DFT results

formula  symmetry  case  method  remark  result
In1 N4 Sc3  No. 166  +3.6% uniaxial strain along [1-100], other dimensions held  GGA-PBE  -  hole conductivity effective mass (directional harmonic mean) 0.411 m₀; elastic strain energy 16.81 meV per atom; σ (uniaxial, tension positive) 12.48 GPa
Mg1 O5 Zr2  No. 63  +1.5% biaxial strain in the (001) plane  GLLB-SC  doubtful  hole conductivity effective mass (directional harmonic mean) 1.277 m₀
As4 Cd1 Hg1 Mg4  No. 6  -  vdW-DF-cx  doubtful: the gap is so narrow that the bands may be inverted  hole conductivity effective mass (directional harmonic mean) 0.938 m₀
Mo3 S6 Te2 W1  No. 44  -3% biaxial strain in the (010) plane  r2SCAN+rVV10  doubtful: the gap is so narrow that the bands may be inverted  hole conductivity effective mass (directional harmonic mean) 1.568 m₀
Hf1 N2 O1 Ti1  No. 8  +2.25% shear strain between [100] and [010]  GGA-PBEsol  doubtful: the cells may differ in a second way, such as a distortion that only some of them made, so their differences needn't come from the stated change  hole conductivity effective mass (directional harmonic mean) 0.843 m₀; elastic strain energy 1.075 meV per atom
NaLaTi2O6  P4/mmm  -  GGA-PBE  doubtful  hole conductivity effective mass (directional harmonic mean) 1.209 m₀
CdZn4S3Se2  R3m  -  GGA-PBEsol  -  hole conductivity effective mass (directional harmonic mean) 0.325 m₀
Be1 Se2 Zn1  No. 122  -  GGA-PBE  -  hole conductivity effective mass (directional harmonic mean) 0.331 m₀
B1 N2 Sc1  No. 160  -  RPBE  doubtful  hole conductivity effective mass (directional harmonic mean) 2.983 m₀
B3 Ga4 P7  No. 8  -  GGA-PBE  doubtful  hole conductivity effective mass (directional harmonic mean) 0.265 m₀
S8 Sn3 Zr1  -  two-dimensional crystal, -0.75% uniaxial strain in its plane, at right angles to a shortest lattice vector  GGA-PBE  -  hole conductivity effective mass (directional harmonic mean) 0.383 m₀; elastic strain energy 0.518 meV per atom; uniaxial stress (tension positive) -0.447 N/m
HfSnO4  Pmma  -4.5% biaxial strain in the (100) plane, other dimensions held  r²SCAN  -  hole conductivity effective mass (directional harmonic mean) 3.678 m₀; elastic strain energy 79.17 meV per atom; mean in-plane normal stress in the tension-positive convention -15.06 GPa
InGaAl2Sb4  P-4m2  -  AM05  -  hole conductivity effective mass (directional harmonic mean) 0.086 m₀
Au1 P2 Sb1 Se6  No. 5  -  r2SCAN+rVV10  -  hole conductivity effective mass (directional harmonic mean) 0.798 m₀
In2AsAlN4  I-4  -  LAK  -  hole conductivity effective mass (directional harmonic mean) 1.479 m₀
Al2 Ga2 P3 Sb1  No. 6  -  rSCAN  -  hole conductivity effective mass (directional harmonic mean) 0.311 m₀
Al2 La1 Lu1 O6  No. 155  -  PBE+D3(BJ)  -  hole conductivity effective mass (directional harmonic mean) 0.949 m₀
Mo4Se7Te  Cm  -1% uniaxial strain along [001]  GFN1-xTB (tight binding)  -  hole conductivity effective mass (directional harmonic mean) 2.491 m₀
Ba1 O9 Sn3 Sr2  No. 123  -  r²SCAN  doubtful  hole conductivity effective mass (directional harmonic mean) 1.476 m₀
InBNP  R3m  -  r²SCAN  -  hole conductivity effective mass (directional harmonic mean) 0.247 m₀
Cu1 Mn1 Rb1 S2  No. 119  -4.5% biaxial strain in the (001) plane, other dimensions held  GGA-PBE  doubtful: the gap is so narrow that the bands may be inverted  hole conductivity effective mass (directional harmonic mean) 0.645 m₀
O2 Sn1 Zn1  No. 99  -  vdW-DF-cx  -  hole conductivity effective mass (directional harmonic mean) 0.746 m₀
Sc2ZrO5  Cmc21  -  GGA-PBE  doubtful  hole conductivity effective mass (directional harmonic mean) 1.335 m₀
Pb2ZrHfSe6  Cm  -  GGA-PBEsol  doubtful  hole conductivity effective mass (directional harmonic mean) 0.423 m₀
Bi1 Na3 Se3  No. 198  -  LDA  -  hole conductivity effective mass (directional harmonic mean) 1.093 m₀
GeSc2S4  I-4m2  -  GLLB-SC  -  hole conductivity effective mass (directional harmonic mean) 0.182 m₀
AlBN2  R3m  -  GGA-PBEsol  doubtful  hole conductivity effective mass (directional harmonic mean) 0.697 m₀
C2 Si1 Ti1  No. 8  +2.4% biaxial strain in the (001) plane, other dimensions held  GGA-PBE  -  hole conductivity effective mass (directional harmonic mean) 0.995 m₀; elastic strain energy 17.19 meV per atom; mean in-plane normal stress in the tension-positive convention 9.245 GPa
Br3 I1 Mg2  -  two-dimensional crystal  rev-vdW-DF2  -  hole conductivity effective mass (directional harmonic mean) 0.572 m₀
In2 N4 Sc1 Y1  No. 6  -1.5% biaxial strain in the (001) plane  r²SCAN  -  hole conductivity effective mass (directional harmonic mean) 0.613 m₀; elastic strain energy 8.074 meV per atom; mean in-plane normal stress in the tension-positive convention -6.568 GPa
Hf1 O9 Pb3 Sn2  No. 65  -  mBJ  -  hole conductivity effective mass (directional harmonic mean) 0.714 m₀
Ca2 O6 Sn1 Te1  No. 12  -  GGA-PBE  -  hole conductivity effective mass (directional harmonic mean) 1.100 m₀